[r2SCAN+rVV10 shifted to the HSE06 gap] C24H30F8N2O6 [P-1]: photon energy at which the direct absorption coefficient reaches 1 μm⁻¹ = 5.12 eV, calculated absorption edge offset above Eg = 0.01 eV, photon energy at which the direct absorption coefficient reaches 10 μm⁻¹ = 5.21 eV, linear absorption coefficient (direct transitions, 589 nm) = 0.00 per μm, η_max of an ideal 0.5 μm thick solar cell (direct transitions only) = 0.0 %
[r2SCAN+rVV10 shifted to the HSE06 gap] C12H18Br2 [P21/c]: photon energy at which the direct absorption coefficient reaches 1 μm⁻¹ = 5.71 eV, calculated absorption edge offset above Eg = 0.04 eV, photon energy at which the direct absorption coefficient reaches 10 μm⁻¹ = 6.14 eV, linear absorption coefficient (direct transitions, 589 nm) = 0.00 per μm, η_max of an ideal 0.5 μm thick solar cell (direct transitions only) = 0.0 %
[r2SCAN shifted to the HSE06 gap] Rb₂Al₂O(AsO₄)₂ [P1̄]: photon energy at which the direct absorption coefficient reaches 1 μm⁻¹ = 6.15 eV, calculated absorption edge offset above Eg = 0.34 eV, photon energy at which the direct absorption coefficient reaches 10 μm⁻¹ = 7.17 eV, linear absorption coefficient (direct transitions, 589 nm) = 0.00 per μm, η_max of an ideal 0.5 μm thick solar cell (direct transitions only) = 0.0 %
[r2SCAN+rVV10 shifted to the HSE06 gap] C₂₄H₁₈N₁₀O₁₀ [P1̄]: photon energy at which the direct absorption coefficient reaches 1 μm⁻¹ = 3.24 eV, calculated absorption edge offset above Eg = 0.05 eV, photon energy at which the direct absorption coefficient reaches 10 μm⁻¹ = 4.07 eV, linear absorption coefficient (direct transitions, 589 nm) = 0.00 per μm, η_max of an ideal 0.5 μm thick solar cell (direct transitions only) = 1.5 %